Calculated properties

With HSE06, we obtain for a Mn dopant on a Hf site in baddeleyite-type HfO₂ (charge -2, spin 5/2, about C1 symmetry) a total spin population on the Hf atoms of 0.03 electrons, a total spin population on the Mn atoms of 4.66 electrons and a total spin population on the O atoms of 0.30 electrons.
Calculations on P on C's site next to a vacancy of C in 4H-SiC in P63mc (4H polytype, charge -1, on the C site with 4 Si at 1.88 to 1.90 Å, atom: P with 4 Si at 2.15 to 2.28 Å, part of the defect) with r2SCAN yield a P Bader charge q (ground state) of -1.93 e.
Calculations on breakdown of Ir(CH₂CHCH₂)(CH₂CHCH) already adsorbed on iridium (211) into Ir(CH₂CHCH₂)* and CH₂CHCH* with harmonic transition-state theory on r2SCAN+rVV10//rev-vdW-DF2 (remark: the same calculation in rev-vdW-DF2 missed its lab check on barriers) yield a base-10 logarithm of the forward reaction rate constant in s⁻¹ at 200 °C of 7.4, a base-10 logarithm of the forward reaction rate constant in s⁻¹ at 300 °C of 8.4, a base-10 logarithm of the forward reaction rate constant in s⁻¹ at 400 °C of 9.1 and a base-10 logarithm of the per-site reverse rate constant in s⁻¹ at 300 °C and unit coverages of 5.1.
Calculations on the reaction O-Sn(NMe2)3* → O-SnH(NMe2)2* + MeN=CH2 (β-hydride elimination; following O-H* + Sn(NMe2)4 → O-Sn(NMe2)3* + HNMe2; the grafted Sn is bonded to one O of the surface) on α-cristobalite SiO2(101) with 4.9 single silanols per nm² (1.63 nm² cell) with HSE06-D3(BJ)//r2SCAN+rVV10 (remark: not checked against measurements) yield a reaction energy to the separated products at the best site found of 1.40 eV.
With r2SCAN, we obtain for oxygen vacancy near the Al₂O₃/GaN(0001) interface (2.9 Å into the amorphous Al2O3 from interface 2, the N face, (000-1), of GaN against Al2O3, at a site bonded to 3 Al) (remark: one site in one model; includes a wider rearrangement of the stack; a lower structure may be missing; the same calculation in HSE06 missed its lab check) an effective Hubbard correlation energy U of the defect at charge +1 of -0.46 eV.
Calculations on the initial uptake of tricarbonyl(trimethylenemethane)ruthenium after the inhibitor ethanol (100 Pa; a full layer wherever it stays) on clean TiN(100) versus amorphous SiO₂ with a surface OH density of 4.1 per nm² (precursor at 10 Pa) with transition-state theory on r2SCAN+rVV10 (no better than guessing on published processes) (remark: this method missed its lab check on sticking probabilities; first steps on ideal surfaces, not a film's selectivity; one patch of a glass that a learned potential made; the limits are for a further step that takes 1 s or no time; the reference surface relaxed to a lower form; the slab has a lower form; this approach missed its lab check on selectivity; uptake on TiN(100) may be too low) yield a lower-bound log₁₀ uptake-rate ratio, TiN(100)/SiO₂, at 250 °C of -18.8, a lower-bound log₁₀ uptake-rate ratio, TiN(100)/SiO₂, at 350 °C of -17.5, an upper-bound log10 uptake-rate ratio TiN(100)/SiO₂ at 250 °C of -17.3 and an upper-bound log10 uptake-rate ratio TiN(100)/SiO₂ at 350 °C of -12.2.
With r2SCAN on HSE06 geometries, we obtain for O in an interstitial position in wurtzite AlN (charge -1, spin 1/2, about Cs symmetry, nucleus: O with 3 Al at 1.73 to 1.96 Å, part of the defect, 2.03 Å from the atom with the most spin) (remark: this charge is never the stable one; in a test radical the isotropic part was over 25% off the all-electron value) a ¹⁷O isotropic hyperfine coupling constant of -102 MHz and an anisotropic ¹⁷O hyperfine coupling constant b (A∥ = a + 2b) of -40.2 MHz.
Calculations on the surface reaction RuCl₂(CO)₃(ads) + BH₂(ads) → RuCl(CO)₃(ads) + BH₂Cl(ads) on Ru(0001) with harmonic transition-state theory on rev-vdW-DF2 (remark: this method missed its lab check on barriers; only an estimate, as no saddle converged) yield a log10 of the forward rate coefficient in s⁻¹ per surface site at 200 °C, for unit coverages of the reactants of 7.0, a log10 of the forward rate coefficient in s⁻¹ per surface site at 300 °C, for unit coverages of the reactants of 7.9, a log10 of the forward rate coefficient in s⁻¹ per surface site at 400 °C, for unit coverages of the reactants of 8.5 and a base-10 logarithm of the per-site reverse rate constant in s⁻¹ at 300 °C and unit coverages of 5.8.